DFT results

crystal, symmetry, functional, remark, result, experiment
YMgScSe4, #74, DFT-r2SCAN, -, mean atomic volume 26.5 Å^3/atom, -
CoBe4Si, #216, DFT-r2SCAN, -, crystal density 4.08 g/cc; formation energy ΔE_cp relative to the most competing phases 23 meV per atom; atomization energy per atom 4.25 eV per atom; total DOS at the Fermi energy 0.27 per eV per atom, -
YbOs2Si2, #139, DFT-r2SCAN, -, largest atom-resolved magnetic moment 0.26 μB; magnetization 0.00 T; magnitude of the spin polarization at the Fermi level 0.0 %; energy advantage of parallel spin alignment over the best alternative arrangement 0.0 meV per magnetic atom, -
ScTi2AlC4, Immm, DFT-r2SCAN, -, mean atomic volume 10.4 Å^3/atom, -
ThV2O6, Cmmm, r2SCAN+U, -, mean atomic volume 12.1 Å^3/atom, -
Lu2O3, #70, DFT-PBE, -, crystal density 8.60 g/cc; formation energy ΔE_cp relative to the most competing phases 176 meV per atom; atomization energy per atom 6.89 eV per atom, "Lu2O3 (bcc, Ia-3): density 9.42 g/cm³"
LiClO4·3H2O, #186, r2SCAN+D4, -, crystal density 2.01 g/cc; formation energy ΔE_cp relative to the most competing phases 11 meV per atom, density 1.89 g/cm³
Hg6Si2O7, C2/m, DFT-r2SCAN, -, formation energy -1.41 eV per atom, -
CuMnMoO5, #15, r2SCAN+U, -, formation energy -1.64 eV per atom, -
BaHfCl6, #148, r2SCAN+rVV10, -, bulk modulus 20 GPa, -
Cs10Cu9Cl20, P-1, DFT-r2SCAN, -, computed energy gap 0.52 eV, -
CsV2F7, P2/c, r2SCAN+U, the magnetic order is undecided, total magnetic moment per atom 0.40 μ_B/atom, -
LuSbO4, #15, DFT-r2SCAN, -, crystal density 8.34 g/cc; formation energy ΔE_cp relative to the most competing phases 43 meV per atom; atomization energy per atom 5.60 eV per atom, -
K2Cu2NiO4, #12, DFT-HSE06, -, "computed smallest direct band-gap energy E_g,dir 2.67 eV", -
NaGdF4, #143, DFT-PBE, -, crystal density 5.42 g/cc; formation energy ΔE_cp relative to the most competing phases -35 meV per atom; atomization energy per atom 5.20 eV per atom, -
HfSn2OF6, #2, r2SCAN+rVV10, -, mean atomic volume 16.7 Å^3/atom, -